[r²SCAN] NaIrF6 [R-3], +3% uniaxial strain along [1-100], other dimensions held (remark: doubtful: the cells may be in different spin or electronic states, so their differences needn't come from the stated change): minimum optical phonon frequency ω_min at the Γ point (imaginary modes negative) = 76.43 cm-1
[LDA] SrNb2Se6 [C2/m]: calculated VBM–CBM gap = 0.5 eV